We ran r2SCAN on a neutral missing Ge atom in Sc$_2$GeSe in R$\bar{3}$m, rhombohedral (cell size N$_{atoms}$ = 28) and found that its mean outward displacement of first-shell atoms from the defect site is 0.070 Å and its maximum change in position of a host atom is 0.073 Å.